First-principles data

crystal & system & method & remark & result \\
\hline
reaction TaCp(CO)4* → Ta(cyclo[CCHCHCHCH])(CO)4* + H* on Al-terminated Al3Ta(110) & - & r2SCAN+rVV10//rev-vdW-DF2 & this method puts whole depositions too far uphill & reaction energy (each species adsorbed separately) -0.26 eV \\
gaseous Te(SMe)2⁺ & doublet, cation of: bis(methanethiolato)tellurium & ωB97X-D3(BJ) & - & zero-point energy 2.156 eV \\